DFT results

At the SevenNet-0 (machine-learned potential) level, Zr4GaSi (#124) shows a Voigt–Reuss–Hill shear modulus of 31.37 GPa, a Young's modulus E in the Hill approximation of 85.88 GPa, an elastic tensor component C11 of 136.7 GPa, an elastic tensor component C12 of 87.72 GPa, an elastic tensor component C13 of 97.02 GPa and an elastic tensor component C33 of 149.4 GPa.
According to hybrid DFT (HSE06), NaSr2O6At (#225) has a Voigt–Reuss–Hill shear modulus of 48.99 GPa, a Young's modulus E in the Hill approximation of 123.2 GPa, an elastic tensor component C11 of 173.9 GPa, an elastic tensor component C12 of 40.19 GPa, an elastic tensor component C44 of 39.71 GPa and a Poisson's ratio (Voigt–Reuss–Hill average) of 0.258.
At the MACE-MPA-0 (machine-learned potential) level, CrPd5Ru3 (#44) shows a Voigt–Reuss–Hill shear modulus of 81.33 GPa, a Young's modulus E in the Hill approximation of 211.9 GPa, a highest Γ-point phonon frequency of the simulation cell of 169.4 cm⁻¹, an excess enthalpy over a mechanical mixture of I4/mmm CrRu8 and I4/mmm CrPd8 of 136.3 meV/atom, a Poisson's ratio (Voigt–Reuss–Hill average) of 0.302 and a speed of sound (longitudinal, polycrystalline) of 5.046 km/s.
According to MACE-MPA-0 (machine-learned potential), La4HfTi2O12 (#148) has a Voigt–Reuss–Hill shear modulus of 59.05 GPa, a Young's modulus E in the Hill approximation of 157.2 GPa, an elastic tensor component C11 of 277.6 GPa, an elastic tensor component C12 of 125.2 GPa, an elastic tensor component C13 of 100.9 GPa and an elastic tensor component C33 of 207.7 GPa.
At the MACE-MPA-0 (machine-learned potential) level, HfZrN2 (Pmmn) shows a Voigt–Reuss–Hill shear modulus of 148.9 GPa, a Young's modulus E in the Hill approximation of 372.7 GPa, a Poisson's ratio (Voigt–Reuss–Hill average) of 0.251, a speed of sound (longitudinal, polycrystalline) of 6.580 km/s, an isotropic aggregate V_S of 3.793 km/s and a Debye temperature from elastic constants of 548.6 K.
At the hybrid DFT (HSE06) level, BaGa4O7 (#176) shows a Voigt–Reuss–Hill shear modulus of 70.52 GPa, a Young's modulus E in the Hill approximation of 182.7 GPa, an elastic tensor component C11 of 249.9 GPa, an elastic tensor component C12 of 120.0 GPa, an elastic tensor component C13 of 81.30 GPa and an elastic tensor component C33 of 274.6 GPa.
According to DFT-PBEsol, Cs3InF4 (R3m) has a Voigt–Reuss–Hill shear modulus of 8.83 GPa, a Young's modulus E in the Hill approximation of 23.25 GPa, an elastic tensor component C11 of 33.19 GPa, an elastic tensor component C12 of 16.23 GPa, an elastic tensor component C13 of 15.38 GPa and an elastic tensor component C33 of 30.12 GPa.
According to PET-MAD-S 1.6 (machine-learned potential), Sr2PdIn2 (#12) has a Voigt–Reuss–Hill shear modulus of 15.25 GPa, a Young's modulus E in the Hill approximation of 40.40 GPa, a Poisson's ratio (Voigt–Reuss–Hill average) of 0.324, a speed of sound (longitudinal, polycrystalline) of 3.203 km/s, an isotropic aggregate V_S of 1.633 km/s and a Debye temperature from elastic constants of 175.9 K.
According to MACE-MPA-0 (machine-learned potential), GaAl2P2Sb (#8) has a Voigt–Reuss–Hill shear modulus of 37.27 GPa, a Young's modulus E in the Hill approximation of 95.93 GPa, a Poisson's ratio (Voigt–Reuss–Hill average) of 0.287, an empirical-model Hv of 5.627 GPa, a speed of sound (longitudinal, polycrystalline) of 5.859 km/s and an isotropic aggregate V_S of 3.202 km/s.
According to PET-OMat-S+D3(BJ) (machine-learned potential), BaZnO2 (#152) has a Voigt–Reuss–Hill shear modulus of 29.31 GPa, a Young's modulus E in the Hill approximation of 79.09 GPa, an elastic tensor component C11 of 124.9 GPa, an elastic tensor component C12 of 76.26 GPa, an elastic tensor component C13 of 65.93 GPa and an elastic tensor component C33 of 121.7 GPa.
According to MACE-MPA-0 (machine-learned potential), Co3RuNi4Si4 (Pm) has a Voigt–Reuss–Hill shear modulus of 64.04 GPa, a Young's modulus E in the Hill approximation of 173.3 GPa, a highest Γ-point phonon frequency of the simulation cell of 388.8 cm⁻¹, an excess enthalpy over a mechanical mixture of Pnma CoNiSi and Pnma RuNiSi of 25.55 meV/atom, a Poisson's ratio (Voigt–Reuss–Hill average) of 0.353 and a speed of sound (longitudinal, polycrystalline) of 6.052 km/s.
According to rVV10, Bi2TeSe2 (Cm) has a Voigt–Reuss–Hill shear modulus of 15.79 GPa, a Young's modulus E in the Hill approximation of 41.02 GPa, an excess enthalpy over a mechanical mixture of R3m Bi2Te3 and R3m Bi2Se3 of -3.384 meV/atom and a Poisson's ratio (Voigt–Reuss–Hill average) of 0.299.
At the PET-OMat-S (machine-learned potential) level, Ag7CuAu (#8) shows a Voigt–Reuss–Hill shear modulus of 23.03 GPa, a Young's modulus E in the Hill approximation of 63.86 GPa, a highest Γ-point phonon frequency of the simulation cell of 178.3 cm⁻¹, an excess enthalpy over a mechanical mixture of C2/m Ag7Cu2 and C2/m Ag7Au2 of -0.220 meV/atom, a Poisson's ratio (Voigt–Reuss–Hill average) of 0.386 and a speed of sound (longitudinal, polycrystalline) of 3.378 km/s.
According to PET-MAD-S 1.6 (machine-learned potential), ScNb2B6 (#191) has a Voigt–Reuss–Hill shear modulus of 187.8 GPa, a Young's modulus E in the Hill approximation of 428.3 GPa, an elastic tensor component C11 of 453.8 GPa, an elastic tensor component C12 of 28.33 GPa, an elastic tensor component C13 of 122.0 GPa and an elastic tensor component C33 of 334.5 GPa.
At the MACE-MPA-0 (machine-learned potential) level, Y6RhZn5 (#65) shows a Voigt–Reuss–Hill shear modulus of 32.26 GPa, a Young's modulus E in the Hill approximation of 82.64 GPa, a Poisson's ratio (Voigt–Reuss–Hill average) of 0.281, a speed of sound (longitudinal, polycrystalline) of 4.211 km/s, an isotropic aggregate V_S of 2.325 km/s and a Debye temperature from elastic constants of 273.9 K.
According to SevenNet-l3i5 (machine-learned potential), Sr3InO (#221) has a Voigt–Reuss–Hill shear modulus of 21.18 GPa, a Young's modulus E in the Hill approximation of 53.50 GPa, an elastic tensor component C11 of 61.99 GPa, an elastic tensor component C12 of 25.44 GPa, an elastic tensor component C44 of 23.37 GPa and a Poisson's ratio (Voigt–Reuss–Hill average) of 0.263.
According to PET-MAD-S 1.6 (machine-learned potential), BaCuSi (#198) has a Voigt–Reuss–Hill shear modulus of 25.70 GPa, a Young's modulus E in the Hill approximation of 67.06 GPa, an elastic tensor component C11 of 87.71 GPa, an elastic tensor component C12 of 42.05 GPa, an elastic tensor component C44 of 27.81 GPa and a Poisson's ratio (Voigt–Reuss–Hill average) of 0.305.
According to MACE-MPA-0 (machine-learned potential), Mn3Fe8Si5 (#221) has a Voigt–Reuss–Hill shear modulus of 115.0 GPa, a Young's modulus E in the Hill approximation of 287.3 GPa, an elastic tensor component C11 of 296.7 GPa, an elastic tensor component C12 of 138.5 GPa, an elastic tensor component C44 of 147.7 GPa and a Poisson's ratio (Voigt–Reuss–Hill average) of 0.250.
According to PET-MAD-S 1.6 (machine-learned potential), BaSr3Cd4Sb4Br4 (#6) has a Voigt–Reuss–Hill shear modulus of 13.48 GPa, a Young's modulus E in the Hill approximation of 34.09 GPa, a highest Γ-point phonon frequency of the simulation cell of 152.7 cm⁻¹, a Poisson's ratio (Voigt–Reuss–Hill average) of 0.265, a speed of sound (longitudinal, polycrystalline) of 2.849 km/s and an isotropic aggregate V_S of 1.612 km/s.
According to SevenNet-0 (machine-learned potential), Rb3CrH6 (#225) has a Voigt–Reuss–Hill shear modulus of 12.37 GPa, a Young's modulus E in the Hill approximation of 30.17 GPa, an elastic tensor component C11 of 40.56 GPa, an elastic tensor component C12 of 6.63 GPa, an elastic tensor component C44 of 9.99 GPa and a Poisson's ratio (Voigt–Reuss–Hill average) of 0.220.
At the PET-OMat-S (machine-learned potential) level, Cr3MoB4 (#8) shows a Voigt–Reuss–Hill shear modulus of 184.2 GPa, a Young's modulus E in the Hill approximation of 450.8 GPa, a highest Γ-point phonon frequency of the simulation cell of 796.0 cm⁻¹, an excess enthalpy over a mechanical mixture of Cmcm CrB and Cmcm MoB of 31.18 meV/atom, a Poisson's ratio (Voigt–Reuss–Hill average) of 0.223 and a speed of sound (longitudinal, polycrystalline) of 8.681 km/s.
According to PET-OMat-S (machine-learned potential), TaV5Si2 (#115) has a Voigt–Reuss–Hill shear modulus of 81.62 GPa, a Young's modulus E in the Hill approximation of 212.0 GPa, a highest Γ-point phonon frequency of the simulation cell of 349.0 cm⁻¹, an excess enthalpy over a mechanical mixture of Pm-3n V3Si and Pm-3n Ta3Si of 36.34 meV/atom, a Poisson's ratio (Voigt–Reuss–Hill average) of 0.299 and a speed of sound (longitudinal, polycrystalline) of 6.176 km/s.
According to PET-MAD-S 1.6 (machine-learned potential), Pt2PdGe4 (#166) has a Voigt–Reuss–Hill shear modulus of 32.97 GPa, a Young's modulus E in the Hill approximation of 90.66 GPa, an elastic tensor component C11 of 153.0 GPa, an elastic tensor component C12 of 111.8 GPa, an elastic tensor component C13 of 84.93 GPa and an elastic tensor component C33 of 223.8 GPa.
According to PET-MAD-S 1.6+D3(BJ) (machine-learned potential), ZnHg2In3P3S3 (#8) has a Voigt–Reuss–Hill shear modulus of 25.98 GPa, a Young's modulus E in the Hill approximation of 68.65 GPa, a highest Γ-point phonon frequency of the simulation cell of 364.6 cm⁻¹, an excess enthalpy over a mechanical mixture of R3m HgInPS and R3m ZnInPS of -5.111 meV/atom, a Poisson's ratio (Voigt–Reuss–Hill average) of 0.321 and a speed of sound (longitudinal, polycrystalline) of 4.171 km/s.